Simulation summary

At the PBEsol at r2SCAN's lattice level, the C–S complex (C_{Si}–S_{O}) in α-quartz silica (charge 0, C1 symmetry, local vibrational mode: the highest of 3, in a phonon gap) (remark: its lab check passed, but had no case like this) shows a vibrational frequency in the harmonic approximation of 992 cm⁻¹. At the r2SCAN+rVV10 level, the band of the antisymmetric deformation of GeH3 bonded to Si (2 modes per cell) at the reacting site after the step GeH4(g) → GeH3* + H* (at two neighbouring top atoms (bare Si and bare Si)) on otherwise H-terminated Si(111) (in-plane cell area of 1.2 nm²) (remark: the product may have lower forms) shows a harmonic freq. (intensity-weighted avg.) of 877 cm⁻¹ and a harmonic frequency with H replaced by D of 624 cm⁻¹.